Calculated properties

Task: estimate the Boltzmann equation in the hybrid HSE06, with Hg's mass set to 65.4 result for Mg2HgTe3 in Cc (temperature: 300, mass of: Hg, mass: 65.4).
Answer: average κL at 300 K (HSE06 BTE, one element's mass modified) 4.22 W/mK, κL along the highest-κL direction with one element's mass modified (BTE, HSE06, 300 K) 4.42 W/mK, lowest directional κL at 300 K from the HSE06 phonon Boltzmann transport equation with one element's mass modified 3.99 W/mK, lattice thermal conductivity anisotropy ratio κ_max/κ_min at 300 K (BTE, HSE06, one element's mass changed) 1.11, directionally averaged lattice thermal conductivity of the isotopically pure crystal at 300 K from the Boltzmann transport equation using HSE06, with an altered atomic mass for one element 4.27 W/mK and HSE06-BTE average phonon linewidth normalized by frequency at 300 K with mass substitution on one element 1.79 %

Q: What does Boltzmann equation in the hybrid HSE06, with Mg's mass set to 88.9 give for Mg2ZnTe3 in Cc (temperature: 300, grain: 20, mass of: Mg, mass: 88.9)?
A: The average κL at 300 K (HSE06 BTE, one element's mass modified) is 7.50 W/mK, the κL along the highest-κL direction with one element's mass modified (BTE, HSE06, 300 K) is 7.94 W/mK, the lowest directional κL at 300 K from the HSE06 phonon Boltzmann transport equation with one element's mass modified is 7.12 W/mK, the lattice thermal conductivity anisotropy ratio κ_max/κ_min at 300 K (BTE, HSE06, one element's mass changed) is 1.12, the directionally averaged lattice thermal conductivity of the isotopically pure crystal at 300 K from the Boltzmann transport equation using HSE06, with an altered atomic mass for one element is 7.68 W/mK and the HSE06-BTE average phonon linewidth normalized by frequency at 300 K with mass substitution on one element is 1.06 %.

Task: estimate the Boltzmann equation in the hybrid HSE06, with Y's mass set to 138.9 result for YMoO3 in Pnma (temperature: 300, mass of: Y, mass: 138.9) (remark: without scattering by spins).
Answer: average κL at 300 K (HSE06 BTE, one element's mass modified) 2.42 W/mK, κL along the highest-κL direction with one element's mass modified (BTE, HSE06, 300 K) 2.95 W/mK, lowest directional κL at 300 K from the HSE06 phonon Boltzmann transport equation with one element's mass modified 1.96 W/mK, lattice thermal conductivity anisotropy ratio κ_max/κ_min at 300 K (BTE, HSE06, one element's mass changed) 1.51, directionally averaged lattice thermal conductivity of the isotopically pure crystal at 300 K from the Boltzmann transport equation using HSE06, with an altered atomic mass for one element 2.44 W/mK and a-axis lattice thermal conductivity at 300 K (BTE, HSE06, atomic mass of one element modified) 2.95 W/mK

Q: What does Boltzmann equation in the hybrid HSE06, with Sr's mass set to 7 give for α-NaFeO2-type SrHfN2 (temperature: 300, mass of: Sr, mass: 7.0)?
A: The average κL at 300 K (HSE06 BTE, one element's mass modified) is 7.96 W/mK, the κL along the highest-κL direction with one element's mass modified (BTE, HSE06, 300 K) is 8.55 W/mK, the lowest directional κL at 300 K from the HSE06 phonon Boltzmann transport equation with one element's mass modified is 6.77 W/mK, the lattice thermal conductivity anisotropy ratio κ_max/κ_min at 300 K (BTE, HSE06, one element's mass changed) is 1.26, the directionally averaged lattice thermal conductivity of the isotopically pure crystal at 300 K from the Boltzmann transport equation using HSE06, with an altered atomic mass for one element is 7.99 W/mK and the HSE06-BTE average phonon linewidth normalized by frequency at 300 K with mass substitution on one element is 3.41 %.